We ran PBEsol on HSE06 geometries on the magnesium–phosphorus complex (MgSi–PSi) in 4H-SiC (4H polytype, charge +1, spin 1, on the quasi-cubic site of Si and the quasi-cubic site of Si, about C1 symmetry, nucleus: Si with 4 C at 1.85 to 1.89 Å, 3.77 Å from the atom with the most spin) (remark: the isotropic part lacks core polarization) and found that its isotropic ²⁹Si hyperfine coupling a is 8.49 MHz and its axial ²⁹Si hyperfine coupling b (A∥ = a + 2b) is 0.20 MHz.